Computed values

## Ga₂AlSb₃ (I-4m2, no. 119)
DFT-PBE results
lattice constant a: 4.414 Å
lattice constant c: 18.54 Å
density: 4.890 g/cm³
mean distance to the nearest neighbour: 2.693 Å
shortest distance from Sb to its first shell of neighbours: 2.691 Å
longest distance from Sb to its first shell of neighbours: 2.695 Å

## Sb₂SeTe₂, 2D sheet
DFT-PBE results
lattice constant a: 4.224 Å
mean distance to the nearest neighbour: 2.969 Å
height between the outermost atoms: 7.273 Å

## MnNbS₄ (Amm2, no. 38), biaxially strained by +0.8% in the (100) plane
rev-vdW-DF2 results
lattice constant a: 11.71 Å
lattice constant b: 3.318 Å
lattice constant c: 5.634 Å
density: 4.190 g/cm³
mean distance to the nearest neighbour: 2.390 Å
shortest distance from Nb to its first shell of neighbours: 2.463 Å

## Hf₂Zr₃N₅ (R-3m, no. 166), biaxially strained by -1.5% in the (0001) plane
DFT-PBE results
lattice constant a: 3.184 Å
lattice constant c: 40.11 Å
density: 9.909 g/cm³
mean distance to the nearest neighbour: 2.259 Å
shortest distance from Zr to its first shell of neighbours: 2.276 Å
longest distance from Zr to its first shell of neighbours: 2.309 Å

## SnCdSe₂ (P4/mmm, no. 123), uniaxial [001] strain of +1.2%
DFT-r2SCAN results
lattice constant a: 4.129 Å
lattice constant c: 5.910 Å
density: 6.414 g/cm³
mean distance to the nearest neighbour: 2.919 Å
shortest distance from Se to its first shell of neighbours: 2.919 Å
longest distance from Se to its first shell of neighbours: 2.955 Å

## WMoO6 (P4/mmm), at 4 GPa
DFT-PBEsol results
lattice constant a: 3.779 Å
lattice constant c: 7.557 Å
density: 5.783 g/cm³
mean distance to the nearest neighbour: 1.887 Å
shortest distance from O to its first shell of neighbours: 1.884 Å
longest distance from O to its first shell of neighbours: 1.895 Å

## NbZrCN (P4/mmm, no. 123), P = 16 GPa
DFT-PBEsol results
lattice constant a: 3.119 Å
lattice constant c: 4.453 Å
density: 8.058 g/cm³
mean distance to the nearest neighbour: 2.205 Å
shortest distance from Zr to its first shell of neighbours: 2.205 Å
longest distance from Zr to its first shell of neighbours: 2.227 Å

## zinc blende BP
DFT-PBE results
lattice constant a: 4.546 Å
density: 2.953 g/cm³
mean distance to the nearest neighbour: 1.969 Å
shortest distance from B to its first shell of neighbours: 1.969 Å
longest distance from B to its first shell of neighbours: 1.969 Å
lab value: a = 4.538 Å (zincblende, 298 K), density 2.97 g/cm³ (cubic, theoretical density)

## MgZn₄S₅ (R3m, no. 160), biaxially strained by +1% in the (0001) plane
DFT-PBE results
lattice constant a: 3.920 Å
lattice constant c: 47.41 Å
density: 3.522 g/cm³
mean distance to the nearest neighbour: 2.371 Å
shortest distance from Mg to its first shell of neighbours: 2.422 Å
longest distance from Mg to its first shell of neighbours: 2.470 Å

## RuFeS₄ (P2/m, no. 10), biaxially strained by +1.5% in the (010) plane
DFT-PBEsol results
lattice constant a: 4.523 Å
lattice constant b: 3.421 Å
lattice constant c: 5.560 Å
density: 5.504 g/cm³
mean distance to the nearest neighbour: 2.256 Å
shortest distance from Fe to its first shell of neighbours: 2.239 Å

## MoTi₂Se₆ (C2/m, no. 12)
r2SCAN+rVV10 results
lattice constant a: 17.97 Å
lattice constant b: 3.450 Å
lattice constant c: 6.157 Å
density: 5.790 g/cm³
mean distance to the nearest neighbour: 2.530 Å
β of the conventional cell: 90.02 °

## YScGaN₃ (Cm, no. 8), biaxially strained by -2% in the (001) plane
DFT-PBEsol results
lattice constant a: 14.04 Å
lattice constant b: 3.145 Å
lattice constant c: 6.408 Å
density: 5.908 g/cm³
mean distance to the nearest neighbour: 2.139 Å
shortest distance from Ga to its first shell of neighbours: 2.010 Å